ordered Hf0.5Zr0.5O2 in Pc, No. 7, nearest-neighbor W_Hf–Al_Zr pair, ordered alloy, ground-state structure in each charge state
functional: HSE
remark: the supercell may bias an open shell's anisotropy; not checked against measurements
hydrostatic strain-induced shift in formation energy for charge state q = -1 at ΔV/V = -1.5%, with EF at the valence band maximum: -105 meV
hydrostatic strain-induced shift in formation energy for charge state q = -1 at ΔV/V = +1.5%, with EF at the valence band maximum: 92 meV
formation enthalpy change of the defect in charge state -1 with -2% equibiaxial strain in the (001) plane, Fermi energy at the valence-band edge: -274 meV
formation enthalpy change of the defect in charge state -1 with +2% equibiaxial strain in the (001) plane, Fermi energy at the valence-band edge: 111 meV
ΔE^f (q = -1, EF = Ev, σ ∥ [100], ε = -1%): -28 meV
ΔE^f (q = -1, EF = Ev, σ ∥ [100], ε = +1%): 7 meV

monoclinic HfO2 in P21/c, C on O's site next to Ta on Hf's site, in its lowest form at each charge
functional: HSE
remark: the supercell may bias an open shell's anisotropy; not checked against measurements
hydrostatic strain-induced shift in formation energy for charge state q = -2 at ΔV/V = -1.5%, with EF at the valence band maximum: 132 meV
hydrostatic strain-induced shift in formation energy for charge state q = -2 at ΔV/V = +1.5%, with EF at the valence band maximum: -85 meV
formation enthalpy change of the defect in charge state -2 with -2% equibiaxial strain in the (001) plane, Fermi energy at the valence-band edge: 270 meV
formation enthalpy change of the defect in charge state -2 with +2% equibiaxial strain in the (001) plane, Fermi energy at the valence-band edge: -186 meV
ΔE^f (q = -2, EF = Ev, σ ∥ [100], ε = -1%): 117 meV
ΔE^f (q = -2, EF = Ev, σ ∥ [100], ε = +1%): -111 meV